{"compound": "ZrV3Mo2N6", "space_group": "#156", "system": "chromium-on-molybdenum substitution (site 1 of 2), 16.7% Cr substitution", "method": "HSE", "density of states within about 0.4 eV of the Fermi level [states/eV per atom]": 0.371}
{"compound": "Ca4Sn3GeN8", "space_group": "#166", "system": "neutral nitrogen vacancy (next to 3 Ca, 1 Ge and 2 Sn), 32-atom host supercell, chemical potentials taken from the elemental phases", "method": "GGA-PBEsol", "formation energy [eV]": 2.2}
{"compound": "Ta2NbGa2(100) surface", "space_group": "#127", "system": "6.8-Å-thick slab", "method": "BEEF-vdW", "remark": "doubtful: it includes the strain energy of another functional's geometry", "surface energy [J/m2]": 2.6}
{"compound": "TiPSe(100) surface", "space_group": "#71", "system": "10.0-Å-thick slab", "method": "HSE", "calculated band gap [eV]": 0.0}
{"compound": "TiTaWAl", "space_group": "#99", "method": "HSE", "calculated band gap [eV]": 0.0}
{"compound": "MgNi2O5", "space_group": "#20", "system": "neutral interstitial magnesium, cell size N_atoms = 32", "method": "GGA-PBEsol", "remark": "doubtful: the moment doesn't fit the electron count, so bands are partly filled on this k-mesh", "calculated gap between filled and empty levels [eV]": 0.000}
{"compound": "Hf6CuZn5", "space_group": "#12", "system": "neutral hafnium-on-zinc antisite (site 3 of 3), cell size N_atoms = 24", "method": "r²SCAN", "mean outward shift of the defect site's first shell of neighbours [Å]": 0.060, "largest shift of a host atom [Å]": 0.105}
{"compound": "Ca2InGa3Al4", "space_group": "#115", "system": "neutral gallium vacancy (4-fold site), cell size N_atoms = 40", "method": "DFT-LDA", "density of states within about 0.4 eV of the Fermi level [states/eV per atom]": 0.305}
{"compound": "Mo4C3(11-20) surface", "space_group": "#160", "system": "4.5-Å-thick slab", "method": "r²SCAN", "density of states within about 0.2 eV of the Fermi level [states/eV per atom]": 0.490}
{"compound": "PdAsO4", "space_group": "I41md", "method": "TASK", "density of states within about 0.4 eV of the Fermi level [states/eV per atom]": 0.323}
{"compound": "Lu2MoWN6", "space_group": "R3", "method": "GGA-PBEsol", "formation energy [eV/atom]": -1.0}
{"compound": "Rb4Cu3AuO8", "space_group": "#8", "method": "SCAN0", "calculated band gap [eV]": 3.6}
{"compound": "SrCaRuGa", "space_group": "Pm", "method": "HSE03", "volume [Å³/atom]": 31}
{"compound": "Sc4NS", "space_group": "#12", "system": "boron-on-nitrogen substitution, on 1 of 6 sublattice sites", "method": "GGA-PBEsol", "density of states within about 0.4 eV of the Fermi level [states/eV per atom]": 0.675}
{"compound": "Sc2PtSn(110) surface", "space_group": "#123", "system": "4.6-Å-thick slab", "method": "PET-OMAD-S (machine-learned potential)", "surface energy [J/m2]": 1.0}
{"compound": "AuAg2Sn", "space_group": "#119", "method": "GGA-PBEsol", "volume [Å³/atom]": 18}
{"compound": "In8N4P2SbAs", "space_group": "#8", "method": "GGA-PBEsol", "volume [Å³/atom]": 21}
{"compound": "Ti3GaN(100) surface", "space_group": "#127", "system": "8.5-Å-thick slab", "method": "r²SCAN+SOC", "work function [eV]": 2.7}
{"compound": "Ca2H3F", "space_group": "Pmc21", "method": "DD-RSH-CAM", "calculated band gap [eV]": 6.0}
{"compound": "Hf4S2Se5Te", "space_group": "Pm", "system": "neutral Te vacancy, 48-atom cell, from the pure elements", "method": "rev-vdW-DF2", "remark": "doubtful: it includes the strain energy of another functional's geometry", "formation energy [eV]": 2.4}
{"compound": "HfZr2C3", "space_group": "#139", "method": "SevenNet-l3i5 (machine-learned potential)", "formation energy [eV/atom]": -0.9}
{"compound": "Au6In2Sn", "space_group": "#12", "method": "r²SCAN+rVV10", "density of states within about 0.2 eV of the Fermi level [states/eV per atom]": 0.292}
{"compound": "BaMg5Au2", "space_group": "#71", "method": "GGA-PBEsol", "calculated band gap [eV]": 0.0}
{"compound": "RuRhCr2P4", "space_group": "#6", "method": "GGA-PBEsol", "remark": "not the ground state", "bulk modulus [GPa]": 191}
{"compound": "Cs2NaVO4(010) surface", "space_group": "#11", "system": "15.3-Å-thick slab", "method": "vdW-DF-cx", "ionization energy [eV]": 4.8}
{"compound": "BaY2Ag3", "space_group": "#123", "method": "PET-OMat-S (machine-learned potential)", "bulk modulus [GPa]": 45}
{"compound": "orthorhombic MgSiN2", "space_group": "#33", "system": "iridium-on-silicon substitution, on 1 of 8 sublattice sites", "method": "HSE", "calculated widest gap near the Fermi level [eV]": 1.586, "calculated gap between filled and empty levels [eV]": 1.586, "net spin moment of the cell [μB]": 1, "largest spin moment on one atom [μB]": 0.407, "experiment": "undoped MgSiN2 (Pna21): band gap = 5.6 eV (X-ray emission and absorption)"}
{"compound": "Sn3Ge4", "space_group": "#2", "method": "r²SCAN", "lattice constant a [Å]": 4.290, "lattice constant b [Å]": 7.424, "lattice constant c [Å]": 12.88}
{"compound": "Ca2Au2Al", "system": "(100)-oriented slab, ~15 Å thick, indexed on the ordered crystal's axes, outermost Au replaced by Ag", "method": "GGA-PBEsol", "density of states within about 0.2 eV of the Fermi level [states/eV per atom]": 0.533}
{"compound": "Hf4Zr2C3N3", "space_group": "#25", "system": "neutral hafnium vacancy (site 3 of 4), cell size N_atoms = 24", "method": "r²SCAN", "mean outward shift of the defect site's first shell of neighbours [Å]": 0.116, "largest shift of a host atom [Å]": 0.145}
{"compound": "Ti6Si3N2", "space_group": "C2/m", "method": "PET-MAD-S 1.6 (machine-learned potential)", "formation energy [eV/atom]": -1.0}
{"compound": "SrAg5Se4(100) surface", "space_group": "#71", "system": "4.2-Å-thick slab", "method": "r²SCAN", "work function [eV]": 5.0}